Computed values

Task: estimate the HSE06 result for monoclinic YNbO$_4$ (C2/m, #12).
Answer: heat of formation -3.30 eV/atom

Task: estimate the PBEsol result for AuZnIn2 (P63/mmc).
Answer: heat of formation -0.04 eV/atom

Q: What does PBEsol give for Ac4N2Te3 (C2/m)?
A: The heat of formation is -1.53 eV/atom.

Task: estimate the SOGGA result for monoclinic Ba$_2$CN$_2$BrI (Cm, #8).
Answer: heat of formation -1.42 eV/atom

Q: What does SCAN+rVV10 give for MgCdZn5O7 (R3m) (remark: doubtful: it includes the strain energy of another functional's geometry)?
A: The heat of formation is -1.76 eV/atom.

Task: estimate the SevenNet-l3i5 (machine-learned potential) result for trigonal Co$_2$InGe$_2$ (P$\bar{3}$m1, #164).
Answer: heat of formation -0.08 eV/atom

Task: estimate the PBEsol result for trigonal RbKZn$_2$P$_2$ (P$\bar{3}$m1, #164).
Answer: heat of formation -0.43 eV/atom

Task: estimate the PBEsol result for orthorhombic CaPd$_2$AsP$_3$ (Imm2, #44).
Answer: heat of formation -0.53 eV/atom

Q: What does LDA give for cubic Mg$_2$HgGe (Fm$\bar{3}$m, #225)?
A: The heat of formation is -0.23 eV/atom.

Q: What does r2SCAN+rVV10 give for orthorhombic Co$_4$HfNbSi$_4$ (Cmmm, #65)?
A: The heat of formation is -0.61 eV/atom.

Task: estimate the optB88-vdW result for hexagonal LiTaTe$_2$ (P6$_3$/mmc, #194).
Answer: heat of formation -0.56 eV/atom

Q: What does PET-OMat-S (machine-learned potential) give for tetragonal Rh$_6$ZnAgGa$_4$ (I4/mmm, #139)?
A: The heat of formation is -0.51 eV/atom.

Q: What does r2SCAN+SOC give for GaGeAs (R-3m)?
A: The heat of formation is -0.22 eV/atom.

Q: What does LDA give for MgCs2SiTe4 (#121) (remark: doubtful: it includes the strain energy of another functional's geometry)?
A: The heat of formation is -0.72 eV/atom.

Task: estimate the r2SCAN+rVV10 result for trigonal SnCdZnO$_3$ (P$\bar{3}$m1, #164).
Answer: heat of formation -1.15 eV/atom

Task: estimate the PBEsol result for orthorhombic KC (Immm, #71).
Answer: heat of formation 0.30 eV/atom